Formula	Symmetry	Theory	Result
tetragonal Sc2Ir3PtSi4	P-4m2	DFT-r2SCAN	plasma frequency 3.96 eV; RMS Fermi velocity 5.47 ×10⁵ m/s; ρ_0 × λ 17.4 ×10⁻¹⁶ Ω m²; minimum plasma frequency 2.43 eV; max. plasma freq. 4.53 eV; product of resistivity and electron mean free path along the most favourable axis 13.2 ×10⁻¹⁶ Ω m²
monoclinic CaYMo2O6	Pm	r²SCAN+U	net magnetic moment μ 0.00 Bohr magnetons per atom
tetragonal Y4Ga2O	I4/mmm	DFT-r2SCAN	wavelength of the reflectance dip 480 nm; reflectance at the local minimum of the reflection spectrum 41 %
orthorhombic Ti3NSe	Cmcm	DFT-r2SCAN	zz component of the N electric-field-gradient tensor in its principal axis system -1.96 ×10²¹ V/m²; asymmetry parameter of the electric field gradient at N 0.25; magnitude of e²qQ/h at the N site 0.971 MHz; highest ν_NQR(N) 0.789 MHz; zz component of the Se electric-field-gradient tensor in its principal axis system -7.76 ×10²¹ V/m²; asymmetry parameter of the electric field gradient at Se 0.50
MnNiCu2	P4/mmm	DFT-r2SCAN	Mn 3d contribution to N(E_F) in states per eV per Mn atom 0.13; Ni 3d contribution to N(E_F) in states per eV per Ni atom 0.17; Cu 3d contribution to N(E_F) in states per eV per Cu atom 0.070
TlGeON	Pca21	r²SCAN+rVV10	magnitude of e²qQ/h at the N site 2.75 MHz; highest ν_NQR(N) 2.10 MHz
K3Ca2PaTe6	C2/m	r²SCAN+rVV10 shifted to the HSE06 gap	index of refraction at 589 nm for light polarized perpendicular to the ab-plane 2.50; real part of the refractive index for E ∥ b at 589 nm 2.68; refractive index at 589 nm for light polarized along a 2.68
MgHfZrZn	P4mm	DFT-r2SCAN	calculated bandgap 0.00 eV
Ca2ScOsO6	P21/c	DFT-r2SCAN	B/G 1.91; longitudinal speed of sound 7.15 km/s; speed of sound (transverse waves) 3.97 km/s; average sound speed v_avg 4.42 km/s; T_Debye 576 K; minimum lattice thermal conductivity 1.6 W m⁻¹ K⁻¹
CrHf2S4	C2/m	DFT-r2SCAN	avg. Bader charge (Cr) 1.15 e; avg. Bader charge (Hf) 1.99 e; avg. Bader charge (S) -1.29 e
orthorhombic AsTe3	Cmmm	r²SCAN+rVV10	shear modulus G 13.9 GPa; Young's modulus 39.0 GPa; Poisson's ratio ν 0.40; mass density 6.66 g/cm^3; bulk modulus 62.8 GPa; universal elastic anisotropy index 5.4
monoclinic RbTl2In3Cl6	C2/m	r²SCAN+rVV10 shifted to the HSE06 gap	refractive index n (λ → ∞) 2.08; high-frequency dielectric constant 4.32; n(589 nm) 2.20; static electronic birefringence 0.002; birefringence at 589 nm 0.004; Abbe value 10
FrGdCdSe3	Cmcm	r²SCAN+rVV10	calculated smallest direct band-gap energy E_g,dir 2.54 eV; bandgap calculated with spin–orbit coupling (SOC) 2.31 eV
tetragonal Y3Pd2Au	P4/mmm	DFT-r2SCAN	DOS(E_F) (with SOC) 0.61 per eV per atom
monoclinic K8Pd3H8	C2/m	DFT-HSE06	calculated bandgap 1.53 eV
In4SnSe8	R3m	r²SCAN+rVV10	formation energy per atom -0.61 eV per atom
rhombohedral RbK2SbCl6	R3	r²SCAN+rVV10	electron DOS effective mass 4.4 m_e; N_C (300 K) 2.3e+20 cm^-3; energy of the next conduction band above the lowest one 0.06 eV; hole mass 12 m_e; valence-band density-of-states effective mass 10 m_e; hole effective density of states (Nv) at 300 K 8.2e+20 cm^-3
tetragonal Sr11Ca	P4/mmm	DFT-r2SCAN	bulk modulus 12.2 GPa
MgPd2In2	P-3m1	DFT-r2SCAN	avg. Bader charge (Mg) 1.58 e; avg. Bader charge (Pd) -1.15 e; avg. Bader charge (In) 0.36 e
Rb3Ce2HgS6	C2/m	r²SCAN+rVV10	cell volume per atom 28.4 A^3/atom
monoclinic Ba2Sr8Ca	C2/m	DFT-r2SCAN	Sr–Ca nearest-neighbor distance 4.03 Å; closest Sr–Sr contact distance 4.14 Å; Ba–Sr nearest-neighbor distance 4.24 Å
rhombohedral Sc2Ni3Ge	R-3m	DFT-r2SCAN	unscreened free-carrier plasma energy ħω_p 4.39 eV; lowest unscreened intraband plasma energy over electric-field directions 3.60 eV; energy of the lowest-lying plasmon 15.66 eV; LSPR quality factor −ε′/ε″ (λ = 633 nm) 0.22; opaque-surface solar absorptance α_sol 39 %; luminous transmittance of a 10 nm thick film 30 %
orthorhombic La3PdSi3	Imm2	DFT-r2SCAN	N(E_F) 0.52 per eV per atom
triclinic MoSeS3Cl	P-1	r²SCAN+rVV10	zz component of the Cl electric-field-gradient tensor in its principal axis system 18.2 ×10²¹ V/m²; asymmetry parameter of the electric field gradient at Cl 0.09; magnitude of e²qQ/h at the Cl site 36.0 MHz; highest ν_NQR(Cl) 18.0 MHz